CdSnSeTe (space group R3m), (11-20) surface, 4.3 Å thick film
functional: DFT (LDA)
electron affinity: 3.92 eV

beta-Sn3N4, (0001) surface, 8.6 Å thick film
functional: DFT-PBEsol
electron affinity: 5.73 eV